First-principles data

At the BEEF-vdW level, substitutional Sb on the S site (SbS) (next to 2 Be) in orthorhombic BeHgZnS3 (beryllium mercury zinc sulfide) [No. 44] (1/15 substitution) shows a total spin moment per cell of 0.999 μ_B and a largest atomic spin magnetic moment of 0.170 μ_B.

According to DFT (PBEsol), substitutional Ru on the Rh site (RuRh) in rhombohedral Sr3InRhO6 (strontium indium rhodium oxide) [No. 167] (1/4 substitution) has a total spin moment per cell of 1 μ_B and a largest atomic spin magnetic moment of 0.600 μ_B.

According to DFT (r2SCAN), substitutional N on the O site (NO) (6-fold site) in tetragonal STO (16.7% N-doped) has a total spin moment per cell of 1 μ_B.

At the DFT (r2SCAN) level, substitutional Ag on the Zn site (AgZn) in rhombohedral ZnMn3O7 (zinc manganese oxide) [No. 148] (1/4 substitution) (remark: not the ground state) shows a total spin moment per cell of 35 μ_B and a largest atomic spin magnetic moment of 2.642 μ_B.

At the DFT (LDA) level, a neutral N vacancy in HgZnC4N4Se4 [P1] (28-atom cell) shows a total spin moment per cell of 1 μ_B and a largest atomic spin magnetic moment of 0.653 μ_B.

According to r²SCAN+rVV10, substitutional Cl on the S site (ClS) in orthorhombic CsCuS (cesium copper sulfide) [No. 63] (1/12 substitution) has a total spin moment per cell of 1 μ_B and a largest atomic spin magnetic moment of 0.128 μ_B.

At the r²SCAN+rVV10 level, a neutral missing Zr atom (VZr) (6-fold site) in monoclinic Zr2N2O [No. 12] (periodic cell with 30 atoms) shows a total spin moment per cell of 3.994 μ_B and a largest atomic spin magnetic moment of 0.794 μ_B.

According to DFT (PBEsol), substitutional Sn on the Bi site (SnBi) (14-fold site) in tetragonal Sr8Bi4OF2 [No. 139] (1/8 substitution) (remark: doubtful) has a total spin moment per cell of 0.382 μ_B and a largest atomic spin magnetic moment of 0.101 μ_B.

At the DFT (r2SCAN) level, substitutional Sn on the vanadium site (Sn_V) in rhombohedral strontium orthovanadate [No. 166] (25% Sn-doped) shows a total spin moment per cell of 1 μ_B.

According to optPBE-vdW, As substituting for S (next to 4 Cd) in Cd4ZnS5 [I-4] (1 in 15) has a total spin moment per cell of 0.968 μ_B and a largest atomic spin magnetic moment of 0.222 μ_B.

According to HISS, substitutional Cu on the Cd site (CuCd) (site 1 of 2) in rhombohedral ordered Cd0.5Zn0.5Se0.75Te0.25 [No. 160] (1/8 substitution) (remark: doubtful) has a total spin moment per cell of 0.000 μ_B and a largest atomic spin magnetic moment of 0.118 μ_B.

According to DFT (r2SCAN), neutral Na on the Ni site (NaNi) in monoclinic Na2NiSnO4 (sodium nickel tin oxide) [No. 10] (periodic cell with 32 atoms) has a total spin moment per cell of 5 μ_B and a largest atomic spin magnetic moment of 1.484 μ_B.

According to DFT (LDA), neutral Te on the Pb site (TePb) (site 7 of 7) in orthorhombic Pb7S5SeTe [No. 44] (periodic cell with 28 atoms) has a total spin moment per cell of 0.000 μ_B and a largest atomic spin magnetic moment of 0.000 μ_B.

According to DFT (PBEsol), substitutional Cd on the Na site (CdNa) in tetragonal Na4BeAlSi4O12Cl [No. 82] (1/8 substitution) has a total spin moment per cell of 1 μ_B and a largest atomic spin magnetic moment of 0.242 μ_B.

According to DFT (r2SCAN), W substituting for Ti in geikielite (MgTiO3) [R-3] (1 in 8) has a total spin moment per cell of 2 μ_B.

At the DFT (PBEsol) level, substitutional Sn on the Ga site (SnGa) in monoclinic CsGaS3 (cesium gallium sulfide) [No. 14] (1/8 substitution) shows a total spin moment per cell of 1 μ_B and a largest atomic spin magnetic moment of 0.173 μ_B.